{"compound": "clean (10-10) facet of AlN", "system": "etch step *NH2 + *NH → *N + NH3(g) (NH3 forming from NH2 and a neighbouring NH; once the site has reacted with 3 HBr), 0.93 nm² cell", "method": "HSE06-D3(BJ)//r²SCAN+rVV10", "remark": "not checked against measurements; a better way to the gas may need less; the initial surface may have a lower form", "overall E_a (max. rise from any state to a later one, incl. desorption) [eV]": 4.50}
{"compound": "pristine (-111) facet of m-ZrO2", "system": "surface O atom (bonded to 3 Zr, and to Si of the adsorbate; 0.7 Å below the adsorbate-free surface's top heavy atom) beside intact adsorbed SiH2(NEt2)2, coverage 0.75 per nm²", "method": "r²SCAN+rVV10", "distance from O to its nearest bonded Zr neighbour [angstrom]": 2.24, "distance from O to its farthest bonded Zr neighbor [angstrom]": 2.32, "O–Si bond length to the adsorbate [angstrom]": 1.72}
{"compound": "zinc-blende silicon carbide", "system": "Mn_Si, net spin 2 μB at charge +1 and 3 μB at charge 0", "method": "HISS + one-dimensional multiphonon theory with HSE06 coupling", "remark": "from an extrapolated curve; other routes probably dominate; such values missed their lab check badly, and real capture can be far faster", "direct multiphonon-emission cross section for conduction-band electron capture at 300 K, q = +1 [cm²]": 1.4e-19}
{"compound": "P substituting for Sc at the coincidence interface of Al3Sc(111) with Ti(0001)", "system": "substituting for Sc 2.9 Å from the interface plane, one solute atom per 0.87 nm², matched at 1:4 surface cells, rotated by 0°, Ti strained by -1.6% and -1.6%", "method": "r²SCAN", "remark": "not checked against measurements; an idealized interface, with no sites tried inside the Ti; the solute relaxes over 1 Å off that site", "ΔE_seg from a substitutional site in bulk Al3Sc (negative = attractive) [eV]": -0.19}
{"compound": "bixbyite indium(III) oxide", "system": "nearest-neighbor Hf_In–O_i pair, in its lowest form at each charge", "method": "HSE06", "remark": "the pair may not be bound; the supercell may bias an open shell's anisotropy; not checked against measurements", "lowest of the three principal elastic dipole components, charge +2, Fermi level pinned to the VBM (positive = lattice dilation) [eV]": 8.2, "elastic dipole tensor, middle principal component, q = +2, E_F at VBM, positive if the defect expands the lattice [eV]": 9.3, "maximum eigenvalue of the elastic dipole tensor P_ij for q = +2 and E_F = E_VBM (positive = expansive) [eV]": 14.2}
{"compound": "abstraction WBr5(g) + GeH3(g) → WBr4(g) + GeH3Br(g)", "method": "ωB97X-D3(BJ)", "reaction entropy change ΔS at 298 K and a pressure of 1 bar [J/(mol K)]": -3.3, "ΣZPE(products) − ΣZPE(reactants) [kJ mol⁻¹]": 7.7}
{"compound": "cubic aluminum antimonide", "system": "Sr_Al", "method": "HSE06", "remark": "not converged with the cell's size; spin-orbit coupling matters here, and is left out; a charge may not be stable; not checked against measurements", "donor level (+1/0) above E_v [eV]": 0.05, "donor ionization energy (+1/0) [eV]": 1.71}
{"compound": "hydroxylated α-Al2O3(0001) surface with 15.3 bridging OH groups per nm²", "system": "band of the C-C stretch of CH3 bonded to C (mixed with the rock of CH3 bonded to C; one mode per cell) at the reacting site after the step O-H* + Ru(EtCp)2 → O-Ru(EtCp)* + EtCpH, 1.4 nm² cell", "method": "r²SCAN+rVV10", "remark": "such values missed their lab check in r2SCAN+rVV10; the product may have lower forms", "ν̃_harm [cm-1]": 984, "harmonic frequency with H replaced by D [cm-1]": 761}
{"compound": "HfO2(-111) (monoclinic, hydroxylated, 2.3 terminal OH nm⁻² + 2.3 bridging OH nm⁻²)", "system": "C atom (in C4H10Ga; bonded to 3 H and C; 1.4 Å above the adsorbate-free surface's top heavy atom) of the adsorbed product of the step O-H* + GaEt3 → O-GaEt2* + C2H6, coverage 0.76 per nm²", "method": "HSE06 ΔSCF on r²SCAN+rVV10 geometries", "remark": "not checked against measurements; the product may have lower forms", "C 1s binding energy shift relative to C bonded to 3 H and C in gas-phase GaEt3 [eV]": -0.54}
{"compound": "amorphous gallium zinc oxide with an atomic Ga:Zn ratio of 2:1", "system": "O atom (of a hydroxyl; neighbours Ga at 1.88 Å (which has 5 O), Zn at 1.90 Å (4 O); H at 0.989 Å; 0.99 Å from the defect) at interstitial H (charge +1; as a hydroxyl; nearest metals Ga at 2.4 Å, Zn at 2.5 Å, Zn at 2.6 Å, Ga at 2.7 Å and Ga at 3.0 Å)", "method": "r²SCAN", "remark": "not checked against measurements; a learned potential made the glass; includes a lasting rearrangement of the glass; without the cell's charged background, about 0.2 eV higher per unit of positive charge; with the core hole its sign may differ", "initial-state oxygen 1s core-electron binding energy minus its mean value in the film without defects [eV]": -0.17, "O 1s BE shift (initial state only, same atom, defective minus pristine) [eV]": 0.40}
{"compound": "amorphous indium gallium oxide with an atomic In:Ga ratio of 2:1", "system": "O atom (bonded to 3 In and 1 Ga at 1.84 to 2.57 Å), defect-free, quenched sample 4", "method": "r²SCAN", "remark": "such values missed their lab check; a learned potential made the glass", "¹⁷O quadrupolar coupling constant C_Q [MHz]": 2.98, "quadrupole asymmetry parameter η": 0.65}
{"compound": "•Si≡O3 defect near the interface of SiO2 on Si-strained Si0.75Ge0.25(110)", "system": "4.3 Å into the amorphous SiO2 from interface 2, total charge 0, reaction: Si-H + HCl → Si-Cl + H2", "method": "r²SCAN", "remark": "one path at one site in one model; the reactants have a lower arrangement; only H's modes are counted; not checked against measurements", "zero-point energy contribution to the forward reaction barrier for hydrogen (¹H) [eV]": -0.078, "zero-point energy contribution to the forward reaction barrier for deuterium [eV]": -0.055, "zero-point correction to the reverse barrier with hydrogen [eV]": 0.020, "ZPVE correction to the reverse reaction barrier with D [eV]": 0.014, "change in reaction energy due to zero-point energy, for hydrogen [eV]": -0.098, "reaction ZPE change, products minus reactants, with D [eV]": -0.070}
{"compound": "antipolar orthorhombic (Pbca) ZrO2 with Sr on 3.12% of cation sites, compensating vacancies on 1.56% and uncompensated vacancies on 3.12% of O sites", "system": "stress-free, one quasi-random Zr31SrO61 cell", "method": "r²SCAN+rVV10", "average AIM (Bader) charge of Sr [e]": 1.54, "average AIM (Bader) charge of Zr [e]": 2.61, "average AIM (Bader) charge of O [e]": -1.35}
{"compound": "a 4-atom Ta cluster on Si(111), with one CH3 on each top Si atom", "system": "lowest form found, unreacted with the surface", "method": "GGA-PBEsol", "remark": "the same calculation in r2SCAN+rVV10 missed its lab check; includes a change of depth between the clusters; rests on an intact structure that is metastable against reacting with the surface", "fragmentation energy, N → 2 + 2 atoms, both fragments adsorbed [eV]": 6.51}
{"compound": "the reaction Ti(NH2)CpCl3* → TiCpCl3* + NH2* on N/Ti-terminated TiN(100)", "method": "harmonic transition-state theory on optB88-vdW//rev-vdW-DF2", "remark": "the same calculation in rev-vdW-DF2 missed its lab check on barriers; an adsorbed state has a lower form, perhaps behind a barrier", "common logarithm of the rate constant of the back reaction in s⁻¹ per site, at 300 °C and unit coverages": 9.5}
{"compound": "one additional He atom incorporated in an amorphous Ta36Si14N50 matrix", "system": "in one cell, at the most stable site, with nearby atoms N 2.28, N 2.34, N 2.46, Ta 2.74, Ta 3.01, Ta 3.28, Ta 3.39 Å away, without zero-point energy", "method": "PBEsol on rescaled r²SCAN geometries", "remark": "not checked against measurements; a learned potential made the glass", "solution energy of helium at the most stable site per atom, w.r.t. He gas [eV]": 0.62}
{"compound": "the reaction Ir(Cp)* + O* → Ir(cyclo[CCHCHCHCH])* + OH* on Ir(100)", "method": "RPBE//rev-vdW-DF2", "remark": "this method puts whole depositions too far uphill; an adsorbate's ring lies on the surface, and has nearly left its metal", "ΔE_r (each adsorbed species calculated separately) [eV]": 0.85}
{"compound": "low-cristobalite SiO2(101) carrying 4.9 single (Q³) SiOH groups per 100 Å²", "system": "reaction B-O-H* + SiH3(NiPr2) → B-O-SiH3* + HNiPr2 (next cycle's ligand exchange; following O-H* + BCl3 → O-BCl2* + HCl and then O-BCl2* + H2O → O-BCl(OH)* + HCl and then O-BCl(OH)* + H2O → O-B(OH)2* + HCl; the grafted B is bonded to one O of the surface), 1.63 nm² cell", "method": "r²SCAN+rVV10", "Δμ_z per cell (z outward, surface after the step minus surface before, any gaseous product removed) [e Å]": -0.01}
{"compound": "zinc-blende indium(III) phosphide", "system": "nearest-neighbor Mg_In–P_In pair, charge 0, spin 1/2, about C1 symmetry", "method": "DD-PBE0 on HSE06 geometries", "total net spin on indium atoms [electrons]": 0.15, "total net spin on magnesium atoms [electrons]": 0.00, "total net spin on phosphorus atoms [electrons]": 0.84}
{"compound": "the reaction PtO(Cp)* → Pt(Cp)* + O* on Pt(111)", "method": "r²SCAN+rVV10//rev-vdW-DF2", "remark": "this method puts whole depositions too far uphill; an adsorbate's ring lies on the surface, and has nearly left its metal", "ΔE_r (each adsorbed species calculated separately) [eV]": -0.26}
{"compound": "a single Cu adatom on Au(111) under 1.5% of biaxial compression", "method": "r²SCAN+rVV10", "adatom–Au bond length (shortest) at the most stable site [angstrom]": 2.50, "adatom height at the lowest-energy site, relative to the outermost atom of the clean surface [angstrom]": 1.83, "atoms-in-molecules (AIM) charge at the lowest-energy site [e]": 0.32, "adatom local spin magnetic moment, magnitude, by Hirshfeld analysis at the energetically most favourable site [μ_B]": 0.00, "E_hcp − E_fcc [eV]": 0.020}
{"compound": "beta-Ga2O3", "space_group": "C2/m", "system": "Au on Ga's site, charge -1, spin 1/2, on the Ga site with 6 O at a mean 2.00 Å, about C1 symmetry, nucleus: Ga with 4 O at 1.80 to 1.86 Å, 3.37 Å from the atom with the most spin", "method": "DD-PBE0 on HSE06 geometries", "remark": "the isotropic part lacks core polarization", "gallium-69 contact hyperfine constant [MHz]": 13.4, "b(⁶⁹Ga) (axial hf term, A∥ = a + 2b) [MHz]": 2.06}
{"compound": "Ti_Si at the Σ9 (221)[1-10] STGB in fluorite-type CoSi2", "system": "2.36 solute atoms per nm²", "method": "PBEsol + Landauer transport", "remark": "the same calculation in r2SCAN missed its lab check on pure metals' clean boundaries; the solute changed the boundary's structure; may not be converged", "solute-induced increase in specific grain boundary resistance [fΩ m²]": 0.58, "ASR (area-specific resistance) [fΩ m²]": 2.48, "mean electron reflection probability [%]": 67.0, "Landauer G/A [×10¹⁵ S/m²]": 0.2703}
{"compound": "interstitial H near the interface between nitrided SiO2 and the (11-20) face of 4H-SiC", "system": "0.2 Å into the 4H-SiC from interface 1, bonded to 1 N at charge +1, bonded to 1 Si at charge -1", "method": "HSE06", "remark": "one site in one model; a metastable level; this method missed its lab check; includes rebonding", "ε_vert(0 → -1) − E_VBM of 4H-SiC [eV]": 3.01, "E(q = -1, geometry of q = 0) − E(q = -1, relaxed geometry) [eV]": 1.81, "ε_vert(-1 → 0) − E_VBM of 4H-SiC [eV]": 0.12, "E(q = 0, geometry of q = -1) − E(q = 0, relaxed geometry) [eV]": 1.07, "mass-weighted structural difference between the equilibrium geometries in charge states 0 and -1 [amu^½ Å]": 2.2}
{"compound": "an extra Na atom in amorphous GeSe", "system": "Fermi level at mid-gap", "method": "HSE06 on r²SCAN geometries", "remark": "not checked against measurements; a learned potential made the glass", "ground-state charge state [e]": 1}
{"compound": "clean Cu(111) surface after addition of 6.1 N/nm²", "system": "recoil ejection of N from the surface, kick along the outward normal to the N atom, which has 4 N-Cu bonds to the surface and lies 0.16 Å below the highest atom, 0.66 nm² cell at 0 K", "method": "r²SCAN", "mean nitrogen-copper bond length to the surface before the kick [angstrom]": 1.86, "Bader partial charge on the recoil nitrogen atom before it is kicked [e]": -1.08, "mean Bader charge ⟨q_Cu⟩ of its bonding partners before the recoil [e]": 0.44}
{"compound": "surface reaction CH3OH(a) → CH3(a) + OH(a) on ZrSi2(021) terminated by Si (cell with c < a < b)", "method": "optB88-vdW//rev-vdW-DF2", "remark": "not checked against measurements", "ΔE_r (each adsorbed species calculated separately) [eV]": -2.22}
{"compound": "solid Cr(C14H24N)2 (C14H24N has SMILES Cc1c(C(C)(C)C)[n-]c(C(C)(C)C)c1C)", "system": "molecular crystal, space group P21/c, 4 formula units per primitive cell", "method": "r²SCAN+rVV10//rev-vdW-DF2", "remark": "the same calculation in rev-vdW-DF2 missed its lab check on differences between like compounds", "electronic sublimation energy (no vibrational corrections) [kJ mol⁻¹]": 135.7, "molar enthalpy of sublimation at T = 298 K, taken as the electronic sublimation energy minus 2RT [kJ mol⁻¹]": 130.8}
{"compound": "bare Co(0001)", "system": "band of the bend of CH bonded to two C and two Co (mixed with the bend of NH bonded to C and two Co; bend of CH bonded to two C; the higher in wavenumber of 2 such; one mode per cell) at the reacting site after the step aniline → NHPh* + H* (aniline dissociates at a bond to H), 0.8 nm² cell", "method": "r²SCAN+rVV10", "remark": "not checked against measurements; the product may have lower forms", "integrated IR absorption intensity per cell, polarised along the surface normal [km/mol]": 0.1}
{"compound": "reaction Rh(hfac)(CO)2* + H* → Rh(CO)2* + Hhfac* on Rh(111) precovered with 7.6 H per nm²", "system": "1.57 nm² cell, Hhfac: hexafluoroacetylacetone (enol), hfac: hexafluoroacetylacetonate", "method": "harmonic transition-state theory on RPBE//rev-vdW-DF2", "remark": "the barrier may be too low, as DFT didn't follow the whole path; DFT didn't follow the whole path; may be too fast, as any rise to the separated fragments isn't counted", "base-10 logarithm of the per-site forward rate constant in s⁻¹ at 200 °C and unit coverages": 4.4, "base-10 logarithm of the per-site forward rate constant in s⁻¹ at 300 °C and unit coverages": 6.1, "base-10 logarithm of the per-site forward rate constant in s⁻¹ at 400 °C and unit coverages": 7.2}
{"compound": "regular arsenic-arsenic bond near the interface of Al2O3 with the arsenic-terminated (001) face of GaAs", "system": "1.0 Å into the GaAs from interface 1, the upper As-terminated (001) face of GaAs against Al2O3, total charge 0, reaction: among the atoms of As-As + HF, a step that breaks As-H and forms As-H", "method": "HISS + transition-state theory with a kT/h prefactor", "remark": "one path at one site in one model; a more direct path may be much lower; not checked against measurements", "log10 of the zero-point-energy-corrected forward reaction frequency in Hz (s⁻¹) at 125 °C": -11.0, "log10 of the zero-point-energy-corrected forward reaction frequency in Hz (s⁻¹) at 400 °C": -1.0, "decadic logarithm of the ZPVE-corrected rate constant of the reverse reaction in s⁻¹ at 125 °C": -3.7, "decadic logarithm of the ZPVE-corrected rate constant of the reverse reaction in s⁻¹ at 400 °C": 3.3}
{"compound": "the reaction Ni(CH3N(CH3)CH2C(CH3)O)* → Ni* + CH3N(CH3)CH2C(CH3)O* on Ni/Si-terminated NiSi(010) (axes b < a < c)", "method": "RPBE//rev-vdW-DF2", "remark": "this method puts whole depositions too far uphill", "ΔE_r (each adsorbed species calculated separately) [eV]": -0.16}